Computed values

crystal  space group  system  theory  result
ZrSb  Cmcm  -  r2SCAN meta-GGA  shear modulus G 60 GPa; modulus of elasticity in tension 149 GPa
double perovskite La2MgO6Ti  -  neutral La vacancy, at the La-rich extreme  r2SCAN meta-GGA  E_f 13.14 eV